Cleavage along a (111) plane doped with P at Si sites in Si in Fd-3m (3.9 P atoms/nm² (1 per 2 primitive in-plane cells), charge-neutral supercell, cleavage plane between atomic layers 2.36 Å apart, P in the crystal prior to cleavage) was studied in DFT-r2SCAN (remark: estimated from the stress that remains), where its sheet-normal dilatation equals -0.16 Å.